First-principles data

When the (110) surface of CrIrCo2 (space group Cmcm) (8.8 Å film) is calculated with PET-OMat-S (machine-learned potential), the surface energy is 2.59 J/m2. We ran SevenNet-l3i5 (machine-learned potential) on the (100) surface of Ta4Cr (space group I4/m) (3.6 Å film) and found that its surface energy is 2.10 J/m2.